PBEsol gives zinc-blende ZnS [F-43m] (+2% uniaxial strain parallel to [110]) a density of 4.189 g/cm³, a mean distance to the nearest neighbour of 2.320 Å, a shortest distance from S to its first shell of neighbours of 2.320 Å and a longest distance from S to its first shell of neighbours of 2.328 Å. Measurements on unstrained ZnS (sphalerite, F-43m) find a density of 4.088 g/cm³ (at STP).